DFT results

Formula & Space group & Method & Result \\
\hline
AgGeF6 & P-1 & r²SCAN & hole mass 25° off the ab-plane normal 14 m_e; effective mass of holes at 3° to the a-axis 37 m_e \\
ZnSiO3 (zinc metasilicate) & #72 & r²SCAN & hole effective mass along c 8.2 m_e; effective hole mass parallel to a 8.3 m_e; hole effective mass along b 16 m_e \\